Calculated properties

At the DFT-PBE level, ordered In0.5Ga0.5N [I-42d] shows an energy relative to the P-6m2 structure of -281.6 meV/atom.
According to r2SCAN+D3(BJ), β-GaSe [P63/mmc] has an energy relative to the P-6m2 structure of -0.02 meV/atom.